Crystal; Space group; Case; Functional; Remark; Result
rhombohedral LaAlO3; R-3c; Ca on La's site next to N on O's site, in its lowest form at each charge; DD-r²SCAN; "rough, as the host's stress is far from linear; depends on the cell's size; its two charges lie on unlike sites or axes; not checked against measurements"; "pressure coefficient of the energy separation from the VBM up to the (+4/+3) level -18 meV/GPa; shift per unit pressure of the (+4/+3) trap depth measured from the conduction band edge, E_C − E_T 9 meV/GPa"
SiO2 on Si3N4; -; "Si atom (bonded to 3 N at 1.76 to 1.78 Å; 1.8 Å from the defect's centre; 6.5 Å into the amorphous Si3N4 from the interface) at an N vacancy (charge -3; 6.2 Å into the amorphous Si3N4 from the interface) in a stack"; r²SCAN ΔSCF on HSE06 geometries; "atoms' shifts narrowly missed their lab check; one small model of the interface; not converged with the cell's size; the frozen core made Si's shifts 12% too large in test molecules"; Si 2p CLS vs. the same atom with the defect absent -3.10 eV
MnCl2(10-14); -; reaction Mn(N2H4)2* + 2 Cl* → Mn vacancy + MnCl2(N2H4)2(g) at a top Mn atom (originally bonded to 5 Cl), 1.58 nm² cell; RPBE//r²SCAN+rVV10; not checked against measurements; desorption energy (E_des) of the etch product 0.89 eV
hexagonal La₂O₃; P3̄m1; Al_La-Y_La, charge +1, spin 1/2, about C1 symmetry, nucleus: Al with 4 O at 1.80 to 1.81 Å, part of the defect, 3.58 Å from the atom with the most spin; hybrid DFT (HSE06); "a lower, rearranged state exists; the isotropic part lacks core polarization"; "a_iso(²⁷Al) -0.51 MHz; ²⁷Al anisotropic hyperfine constant b (A∥ = a + 2b) 0.38 MHz"
CH₂CCH₂* on Al/Cu-terminated η2-CuAl(001), Miller indices in the b < c < a setting; -; -; rev-vdW-DF2; -; "change in zero-point vibrational energy (ZPVE) upon adsorption 0.07 eV; net atoms-in-molecules (AIM) charge of the adsorbate -1.51 e; work function shift on adsorption at 1 adsorbate per 1.23 nm² -0.01 eV; highest harmonic wavenumber of the adsorbate 3008 cm^-1"
ferroelectric orthorhombic HfO₂; -; Li_Hf center; DD-RSH-CAM; "the carriers may be the host's own; a charge may not be stable"; most positive stable charge 3 e
monoclinic InGaZnO₄; P2/m; Al_Ga-Li_Zn, with its cations ordered, net spin 1 μB at charge 0 and 0 μB at charge -1; HISS; "the pair isn't bound at some charges; from an extrapolated curve; such barriers missed their lab check, and real ones can be far lower"; "Marcus activation energy for electron capture by the defect in charge state 0 0.52 eV; ΔE_b for hole capture, q = -1 (classical, from potential energy curves along the configuration coordinate) 0.02 eV; Marcus barrier height for hole trapping at the defect with charge -1 0.02 eV"
the reaction Si2H6* → SiH3SiH2* + H* on Mo(110) precovered with 2.3 acac per nm²; -; 1.75 nm² cell, acac: acetylacetonate; optB88-vdW//rev-vdW-DF2; "the same calculation in rev-vdW-DF2 missed its lab check on clean surfaces' barriers; the layer has a lower arrangement that the search missed; further bonds break past the saddle"; transition-state level on the energy profile, with the gas-phase reactant as zero -1.31 eV
amorphous indium zinc oxide with an atomic In:Zn ratio of 2:1; -; "O atom (bonded to 2 In and 2 Zn; 3.95 Å from the defect) at an O vacancy holding one H (charge -1; as H on metal; the missing O was bonded to 3 In and 1 Zn; nearest metals In at 1.8 Å, In at 2.3 Å, Zn at 2.7 Å, In at 3.7 Å and In at 3.8 Å)"; DFT (r2SCAN); "not checked against measurements; a learned potential made the glass; it may ionize in a larger cell; metals trap two of the electrons, and in HSE06 such forms are almost never as stable as charge +1; without the cell's charged background, about 0.2 eV higher per unit of positive charge; with the core hole its sign may differ"; "initial-state O 1s core-level shift (CLS) from the mean O binding energy in the defect-free film 0.20 eV; initial-state O 1s core-level binding energy shift relative to the same atom in the defect-free structure -0.27 eV"
the aqueous cleavage of the Ge-Si bond of GeH2(SiH3)-SiH3 (a cluster model of SiGe) by OH⁻; -; no further explicit waters, etchant at 1 mol/L, direct path with no adduct; r²SCAN-D4/SMD//B3LYP-D4; "this method missed its lab check; the change with temperature is unreliable; with so few waters the barrier may be far off; ωB97M-V's barriers for Ge and SiGe are far above those from measured etch rates"; log₁₀(k_TST/s⁻¹) per bond (80 °C, [etchant] = 1 M) 2.0
amorphous In-Ga oxide (In:Ga = 1:2); -; "Ga atom (bonded to 6 O; 3.15 Å from the defect) at interstitial H (charge -1; as H on metal; nearest metals In at 1.7 Å, In at 2.3 Å, Ga at 3.0 Å, In at 3.1 Å and Ga at 3.1 Å)"; HSE06 on r²SCAN geometries; "such values missed their lab check; a learned potential made the glass; usually not the lowest form at this charge"; ⁷¹Ga quadrupolar coupling constant C_Q 23.8 MHz
near-interface O vacancy in Al₂O₃/4H-SiC(0001); -; 0.5 Å into the amorphous Al2O3 from interface 2, the C face, (000-1), of 4H-SiC against Al2O3, total charge +1, reaction: H in the O vacancy → the vacancy + H on a nearby anion; r²SCAN + transition-state theory with a kT/h prefactor; "one path at one site in one model; the products have a lower arrangement; not checked against measurements"; "log10(k_reverse [s⁻¹]) at 125 °C, incl. ZPE 10.1; log10(k_reverse [s⁻¹]) at 400 °C, incl. ZPE 11.5"
amorphous indium zinc oxide with an atomic In:Zn ratio of 1:1; -; "In atom (bonded to 6 O; 3.44 Å from the defect) at interstitial H (charge +1; as a hydroxyl; nearest metals Zn at 2.5 Å, Zn at 2.5 Å, In at 2.6 Å, Zn at 2.9 Å and Zn at 2.9 Å)"; DFT (r2SCAN); "not checked against measurements; a learned potential made the glass; without the cell's charged background, about 0.2 eV higher per unit of positive charge; with the core hole its sign may differ"; "initial-state In 1s core-level shift (CLS) from the mean In binding energy in the defect-free film 0.04 eV; initial-state In 1s core-level binding energy shift relative to the same atom in the defect-free structure 0.15 eV"
added chlorine atom in amorphous Ru₈₀P₂₀; -; in one cell, at the highest saddle of the easiest endless path, with nearby atoms Ru 2.25, Ru 2.27, Ru 2.29, Ru 2.37 Å away, without zero-point energy; DFT (r2SCAN); "not checked against measurements; a site's energy may be too low, if the glass itself settled; a most stable site has a host atom moved to another place, and a lower one may have been missed; for H in metallic glasses such barriers are mostly above the measured ones; a learned potential made the glass"; activation energy of the diffusion coefficient 1.99 eV
uncovered (0001) face of ruthenium; -; gain peak (mostly the umbrella of CH3 bonded to In) in the infrared difference spectrum (after less before, reacting groups only, field normal to the surface, 20 cm-1 line width) of the step InMe3 → InMe2* + Me*, 1.0 nm² cell; r²SCAN+rVV10; "not checked against measurements; the product may have lower forms"; IR intensity gain per cell, expressed as a single line of equal peak height 14 km/mol
β-Si₃N₄; P6₃/m; Os_Si center, charge +2, spin 1, about Cs symmetry, nucleus: Os with 4 N at 1.81 to 1.89 Å, part of the defect and with the most spin; r²SCAN on HSE06 geometries; "transition-metal guests' couplings missed their lab check; the ground state is unsure; the orbital term is left out, and may be large; the isotropic part lacks core polarization; in a test radical the isotropic part was over 25% off the all-electron value"; ¹⁸⁹Os anisotropic hyperfine parameter b (A_∥ = a + 2b) -17.6 MHz
low-cristobalite SiO₂(101) (single-silanol coverage: 4.9 nm⁻²); -; "band of the Si-O stretch of OH bonded to Si (mixed with the motion of the slab's own bonds; bend of OH bonded to Si; the higher in wavenumber of 2 such; 5 modes per cell) at the reacting site after the step O-H* + HfCp2Cl2 → O-Hf(C5H5)2Cl* + HCl, 1.6 nm² cell"; DFT (PBEsol); "not checked against measurements; the product may have lower forms; rough, from few k-points"; integrated IR absorption intensity per cell, summed over both in-plane polarisations 400 km/mol
c-BN; -; Be_B-Hᵢ, charge -1, spin 1/2, about C3v symmetry, nucleus: N with 3 B at 1.52 Å and 1 Be at 1.64 Å, 3.13 Å from the atom with the most spin; hybrid DFT (HSE06); this charge is never the stable one; "¹⁴N principal hyperfine coupling constant (smallest in magnitude) 8.04 MHz; principal component of A(¹⁴N) with the second-largest magnitude 8.04 MHz; largest-magnitude principal value of the ¹⁴N hyperfine tensor 9.89 MHz; core-polarization contribution to the ¹⁴N isotropic hyperfine coupling constant -0.34 MHz"
O vacancy near the interface of an amorphous HfO₂ layer on a WS₂ monolayer; -; 1.6 Å into the amorphous HfO2 from interface 2, at a site bonded to 3 Hf; HSE06+D3(BJ); "one site in one model; shallow levels aren't counted; the defect moves or rebonds away from this site; a lower structure may be missing"; energetically favored charge state across the whole bandgap of monolayer (ML) WS₂ 2 e
hexagonal NbSi₂; P6₂22; Li solute, rich limits set by the pure elements or spontaneous vacancies, ignoring other compounds; PBEsol on r²SCAN geometries; not checked against measurements; "equilibrium activation energy for diffusion by the interstitial mechanism, relative to its most stable site (Nb-rich limit) 3.17 eV; equilibrium activation energy for diffusion by the interstitial mechanism, relative to its most stable site (Si-rich limit) 3.07 eV"
H-terminated Ge(111) (one H per top Ge atom) with 3.2 H per nm² additionally adsorbed; -; reaction H(g) → H(surface), 1.25 nm² cell; HSE06//r²SCAN+rVV10; "r2SCAN+rVV10 missed its lab check on metals; a rebuilt layer, which a real surface needn't reach"; mean reaction energy between zero coverage and this coverage -2.01 eV
the reaction Al(dmap)(CH3)2* → Al(CH3)2* + dmap* on Cu(111); -; dmap: 1-dimethylamino-2-propoxide; RPBE//rev-vdW-DF2; "DFT didn't follow the whole path; the reactant is unbound in this method, so this means little"; E_TS − E_IS, with the adsorbed reactant as initial state 1.56 eV
tetragonal Ti₂CN; I4₁/amd; V_Ti-mediated In_Ti diffusion, an ordered alloy; optB86b-vdW on r²SCAN geometries; "not checked against measurements; activation energies built on it missed their lab check"; "activation energy for migration in three dimensions 4.25 eV; highest saddle-point energy for solute jumps, relative to the most stable solute–vacancy pair 1.94 eV"
gas-phase dissociation Y(NH2)(OiPr)2 → Y(NH2)(OiPr) + OiPr; -; -; ωB97M-V//ωB97X-D3(BJ); not checked against measurements; bond strength (BDE, 0 K) 4.94 eV